DFT results

the reaction BOH* → OH* + B* on Mo(321); harmonic transition-state theory on optB88-vdW//rev-vdW-DF2 (remark: the same calculation in rev-vdW-DF2 missed its lab check on barriers); base-10 logarithm of the forward reaction rate constant in s⁻¹ at 200 °C 6.4; base-10 logarithm of the forward reaction rate constant in s⁻¹ at 300 °C 7.5; base-10 logarithm of the forward reaction rate constant in s⁻¹ at 400 °C 8.3; log10 of the reverse rate constant in s⁻¹ at 300 °C, per site at unit coverages 4.4
reaction Ru(dmbd)(CO)3* → Ru(dmbd)(CO)2* + CO* on Ru(10-15), dmbd: 2,3-dimethylbutadiene; harmonic transition-state theory on RPBE//rev-vdW-DF2 (remark: it probably has a faster way to split); base-10 logarithm of the forward reaction rate constant in s⁻¹ at 200 °C 7.2; base-10 logarithm of the forward reaction rate constant in s⁻¹ at 300 °C 8.3; base-10 logarithm of the forward reaction rate constant in s⁻¹ at 400 °C 9.0; log10 γ at 300 °C, γ = reaction probability per gas-surface collision -0.6